{"formula": "diamond cubic Si", "sg": "Fd-3m, cubic", "case": "point defect Cu_Si, minimum-energy configuration at every charge state", "xc": "DD-r2SCAN", "remark": "the spin is unsure", "lowest principal elastic dipole moment at charge 0 (positive sign: defect expands the lattice) [eV]": -10.5, "median of the three elastic dipole tensor eigenvalues for the defect with charge 0 (positive when the crystal tends to expand) [eV]": -1.3, "largest principal value of the elastic dipole tensor in charge state 0 (positive for lattice expansion) [eV]": 5.1}
{"formula": "monoclinic ZrO2", "sg": "P21/c", "case": "Tc on Zr's site, in its lowest form at each charge", "xc": "DD-r2SCAN", "remark": "the supercell may bias an open shell's anisotropy; not checked against measurements", "lowest principal elastic dipole moment at charge 0 (positive sign: defect expands the lattice) [eV]": -9.7, "median of the three elastic dipole tensor eigenvalues for the defect with charge 0 (positive when the crystal tends to expand) [eV]": -1.7, "largest principal value of the elastic dipole tensor in charge state 0 (positive for lattice expansion) [eV]": 2.4}